Ni2Cu3AlIn4 in No. 8 / HSE06 (remark: doubtful: it includes the strain energy of another functional's geometry) / E_mix (ref. Ni2Cu3Al5 and Ni2Cu3In5, both Cm) 5.839 meV per atom